Compound	System	Functional	Remark	Energy of reaction for ligand uptake [eV]
MgF2(110)	reaction Mg(OH)* + F* + H2O(g) → Mg(OH)2* + HF(g) at a top Mg atom (originally bonded to 5 F), 1.58 nm² cell	r²SCAN+rVV10	not checked against measurements	0.61
fluorinated m-HfO2(-111) with 18.3 F/nm²	reaction Hf* + THF(g) → Hf(THF)* at a top Hf atom (originally bonded to 6 F; already out on the surface, 6.3 Å from its lattice site), reconstructed surface, 1.31 nm² cell	r²SCAN+rVV10	not checked against measurements; a state may be metastable; the surface has many rebuilt forms, and lower ones may exist; the surface is metastable, as it has a lower form	-1.75
YF3(010) with a single YF3 unit added	reaction Y* + F* + Al(CH3)3(g) → Y(CH3)* + AlF(CH3)2(g) at the added Y atom (originally bonded to 6 F), 1.66 nm^2 surface supercell	RPBE//r²SCAN+rVV10	not checked against measurements	0.64
β-phase ZrF4(-111)	reaction ZrH2* + F* + H2(g) → ZrH3* + HF(g) at a top Zr atom (originally bonded to 6 F), 1.80 nm^2 surface supercell	HSE06-D3(BJ)//r²SCAN+rVV10	not checked against measurements	1.75
bare hexagonal La2O3(0001)	reaction LaCl3* + CO(g) → LaCl3(CO)* at a top La atom (originally bonded to 6 O), 1.20 nm² cell	r²SCAN+rVV10	not checked against measurements; a state may be metastable	-0.07
SnF4(001)	reaction Sn(CH3COO)2* + F* + CH3COOH(g) → Sn(CH3COO)3* + HF(g) at a top Sn atom (originally bonded to 6 F), 1.65 nm² cell	HSE06-D3(BJ)//r²SCAN+rVV10	not checked against measurements	-0.15
α-AlF3 (01-12) surface with one additional AlF3 unit on it	reaction Al(N2H4)* + N2H4(g) → Al(N2H4)2* at the added Al atom (originally bonded to 5 F), 1.92 nm^2 surface supercell	r²SCAN+rVV10	not checked against measurements; a state may be metastable	-1.91
β-phase PbF2(111)	reaction PbH* + F* + SiH4(g) → PbH2* + SiH3F(g) at a top Pb atom (originally bonded to 7 F), 1.35 nm^2 surface supercell	ωB97M-V//r²SCAN+rVV10	not checked against measurements; a state may be metastable; may include a rearrangement of the surface	0.40
ZrF4 in the amorphous phase	reaction Zr* + F* + Ga(NMe2)3(g) → Zr(NMe2)* + GaF(NMe2)2(g) at a top Zr atom (originally bonded to 6 F), 1.39 nm^2 surface supercell	r²SCAN+rVV10	not checked against measurements; one site of one small amorphous model	0.01
β-Si3N4(0001) (θ_F = 6.0 nm⁻², θ_NH = 6.0 nm⁻²)	reaction Si* + F* + CH3COOH(g) → Si(CH3COO)* + HF(g) at a top Si atom (originally bonded to 3 N and 1 F), 1.50 nm^2 surface supercell	ωB97M-V//r²SCAN+rVV10	not checked against measurements	0.46
CaO(100) at zero adsorbate coverage	reaction Ca* + Htfac(g) → Ca(tfac)* + H* (on O) (tfac = trifluoroacetylacetonate) at a top Ca atom (originally bonded to 5 O), 1.37 nm^2 surface supercell	HSE06-D3(BJ)//r²SCAN+rVV10	not checked against measurements	-2.70
(0001) LaF3	reaction La(acnac)* + F* + Hacnac(g) → La(acnac)2* + HF(g) (acnac = 4-iminopent-2-en-2-olate) at a top La atom (originally bonded to 9 F), 1.33 nm^2 surface supercell	r²SCAN+rVV10	not checked against measurements; a state may be metastable	0.53